First-principles data

r2SCAN+rVV10//rev-vdW-DF2 run on COOH* → COH* + O* on Ru(10-11) (remark: the same calculation in rev-vdW-DF2 missed its lab check) finished: Ea from the adsorbed reactant = 0.75 eV
rev-vdW-DF2 run on the reaction MoOCl4* → MoOCl3* + Cl* on Mo(321) precovered with 10.8 H per nm², 1.11 nm² cell (remark: this method missed its lab check on clean surfaces' barriers; it may split as it lands) finished: Ea from the adsorbed reactant = 0.00 eV